DFT results

HSE06 hybrid DFT run on Fe on W's site beside O on Se's site in free-standing monolayer 2H-WSe2 (remark: not checked against measurements) finished: binding energy (positive if they attract) (between neutral defects) = 0.16 eV
HSE06 hybrid DFT run on C on N's site beside a vacancy of N in free-standing monolayer h-BN (remark: not checked against measurements) finished: binding energy (positive if they attract) (between neutral defects) = 2.32 eV
rev-vdW-DF2 run on complex of two neighboring O_Se defects, one in each Se plane, in free-standing single-layer 2H-MoSe₂ (remark: not checked against measurements) finished: binding energy (positive if they attract) (between neutral defects) = 0.16 eV